DFT results

orthorhombic Co3NiV2Si6 in Fmm2 was studied in DFT (LDA) (remark: doubtful: it includes the strain energy of another functional's geometry), where its Co2VSi3–Ni2VSi3 mixing energy (P-4m2 endmembers as reference) equals -28.18 meV per atom.